Computed values

TiAg3 (Pmmn) / MS0 / density of states within about 0.4 eV of the Fermi level: 0.655 states/eV per atom
α-Cr / HSE / density of states within about 0.4 eV of the Fermi level: 0.424 states/eV per atom
Mo6MgCd (Pm-3), 1 + 1 superlattice / r²SCAN (remark: doubtful: the average over energy may be far from the value at the Fermi level itself, and can even change the other way) / density of states within about 0.4 eV of the Fermi level: 0.528 states/eV per atom
Cu2Al2Rh (P4/n, No. 85), 2 + 2 superlattice / GGA-PBEsol / density of states within about 0.4 eV of the Fermi level: 0.376 states/eV per atom
NbTaS4 (P3m1, No. 156), 4 + 4 superlattice / HSE06+D3(BJ) / density of states within about 0.4 eV of the Fermi level: 0.434 states/eV per atom
TiS2 (P6_3/mmc, No. 194) / r²SCAN+rVV10 / density of states within about 0.4 eV of the Fermi level: 0.396 states/eV per atom
Hf2O (P-3m1) / TPSS / density of states within about 0.4 eV of the Fermi level: 0.260 states/eV per atom
fluorite-type PtAl2 (Fm-3m) / r²SCAN / density of states within about 0.4 eV of the Fermi level: 0.377 states/eV per atom / shear modulus (Hill average): 44.61 GPa / Young's modulus (Hill average): 121.2 GPa / elastic constant C11: 192.8 GPa / elastic constant C12: 118.3 GPa / elastic constant C44: 50.33 GPa